| compound | space group | theory | result |
|---|---|---|---|
| Ca2ZnAs2 | Cmc21 | DFT-r2SCAN | elastic constant (C44) 29.6 GPa; elastic constant (C55) 41.4 GPa; elastic constant (C66) 41.8 GPa |
| C₂₈H₃₄ | P1̄ | r2SCAN+rVV10 | elastic constant (C45) 5.7 GPa; elastic constant (C46) 5.5 GPa; elastic constant (C56) 3.3 GPa |
| Ca₂TiTaO₆ | P2₁/m | r2SCAN+U | elastic constant (C46) 2.1 GPa |
| RbNa₂TaSe₄ | I4̄2m | r2SCAN+rVV10 | elastic constant (C11) 45.1 GPa; elastic constant (C12) 17.5 GPa; elastic constant (C13) 12.7 GPa; elastic constant (C33) 25.4 GPa; elastic constant (C44) 5.9 GPa; elastic constant (C66) 0.1 GPa |